DFT results

Task: estimate the DFT (PBEsol) result for a (101)-oriented surface of IrZn4 in I4/m, no. 87.
Answer: vacuum work function 4.19 eV

Q: What does DFT (r2SCAN) give for NdCuS2 in P21/c?
A: The CB to CB+1 separation ΔE at the CBM k-point is 1.36 eV, the minimum splitting between the top two valence bands near the VBM is 0.00 eV, the mh* along the lightest direction is 0.36 mₑ, the largest principal effective mass of holes is 1.64 mₑ, the energy separation between the VBM and the opposite-spin valence band edge is 0.00 eV and the vertical energy spacing from the valence band edge to the next band below is 0.07 eV.

Task: estimate the DFT (LDA) result for SrLaNi8B2 in P6/mmm, no. 191.
Answer: magnetization M 0.00 μ_B/atom

Q: What does DFT (r2SCAN) give for ZrFe3 in P3m1, no. 156?
A: The formation energy from the elements is -0.14 eV/atom.

Task: estimate the r2SCAN+rVV10, against HSE06's band edges result for a H interstitial defect in CuC2N3 (copper(I) dicyanamide) in Cmcm, no. 63.
Answer: deepest defect level measured from the nearest band edge 1.52 eV, defect donor level below the conduction band edge 2.39 eV, defect acceptor level above the valence band edge 1.88 eV and defect formation energy of interstitial hydrogen in the +1 charge state for EF at the top of the valence band 0.19 eV

Task: estimate the DFT (r2SCAN) result for the (211) surface of GdMnB4 in Pbam.
Answer: specific surface energy 2.18 J m-2

Q: What does DFT (r2SCAN) give for Sc2Zr3N4 in C2/m, no. 12?
A: The formation energy from the elements is -1.83 eV/atom.

Task: estimate the r2SCAN+rVV10 result for Zn2InPN4 in Pmn21.
Answer: ρ 6.04 g/cm^3, formation energy with respect to competing phases -25 meV atom⁻¹ and cohesive energy per atom 4.09 eV/atom

Q: What does hybrid DFT (HSE06) give for K3TaSe4 in Pnma, no. 62?
A: The calculated band gap is 3.05 eV.

Task: estimate the DFT (PBEsol) result for Nb8FeRh23 in P4/mmm, no. 123.
Answer: bulk modulus B0 276 GPa

Q: What does DFT (r2SCAN) give for Ca2Pt2Al in C2/c?
A: The ρ is 7.75 g/cm^3, the formation energy with respect to competing phases is -56 meV atom⁻¹, the cohesive energy per atom is 4.91 eV/atom and the density of states at the Fermi level is 0.33 per eV per atom.

Task: estimate the DFT (r2SCAN) result for TiTa3Nb6 in P21/m, no. 11.
Answer: formation energy from the elements 0.02 eV/atom